Calculated properties

## CeSF (space group P4/nmm), +1.5% biaxial strain in the (001) plane
PBEsol+SOC results
net magnetic moment μ: 0.3 μB/atom

## TaMoFe4 (space group P-3m1, no. 164), +2.4% biaxial strain in the (0001) plane, other dimensions held
DFT (PBEsol) results
remark: doubtful
net magnetic moment μ: 0.5 μB/atom